DFT results

When the gas-phase dissociative ionization e⁻ + Zn(CH2Ph)Cl → ZnCl⁺ + CH2Ph + 2 e⁻ is calculated with B2GP-PLYP-D3(BJ)//ωB97X-D3(BJ) (remark: not checked against measurements; spin-contaminated), the thermochemical threshold at 0 K is 11.68 eV.
When e + Mo(O)H → H + MoO+ + 2e (dissociative ionization, gas phase) is calculated with CCSD(T)//ωB97X-D3(BJ) (remark: not checked against measurements; some of this molecule's thresholds have a large triples correction; a ground state's spin is unsure), the thermochemical threshold at 0 K is 10.38 eV.
We ran CCSD(T)//ωB97X-D3(BJ) on NCO⁻ formation from gaseous PH2(NCO) by electron-induced ion-pair dissociation, leaving PH2⁺ (remark: not checked against measurements) and found that its thermochemical threshold at 0 K is 9.75 eV.
We ran r2SCAN-D4//ωB97X-D3(BJ) on the gas-phase ion-pair formation e⁻ + SnCl2(PMe3) → SnCl2⁻ + PMe3⁺ + e⁻ (remark: not checked against measurements) and found that its thermochemical threshold at 0 K is 7.03 eV.
When the gas-phase dissociative electron attachment e⁻ + c-C5F8 → C5F7⁻ (SMILES F[C]1C(F)=C(F)C(F)(F)C1(F)F) + F (parent molecule: octafluorocyclopentene) is calculated with r2SCAN-D4//ωB97X-D3(BJ) (remark: not checked against measurements), the thermochemical threshold at 0 K is 2.15 eV.
When the gas-phase dissociative electron attachment e⁻ + dmae → (CH3)2NCH2CH2 + O⁻ (parent molecule: 2-dimethylaminoethoxyl radical) is calculated with B2GP-PLYP-D3(BJ)//ωB97X-D3(BJ) (remark: not checked against measurements), the thermochemical threshold at 0 K is 2.44 eV.
We ran ωB97M-V//ωB97X-D3(BJ) on the gas-phase dissociative ionization e⁻ + BMe2(OiPr) → BMe2 + OiPr⁺ (rearranged) + 2 e⁻ (remark: not checked against measurements) and found that its thermochemical threshold at 0 K is 11.49 eV.
We ran ωB97M-V//ωB97X-D3(BJ) on the gas-phase dissociative ionization e⁻ + MoCpMe → MoCp + CH3⁺ + 2 e⁻ (remark: not checked against measurements) and found that its thermochemical threshold at 0 K is 12.77 eV.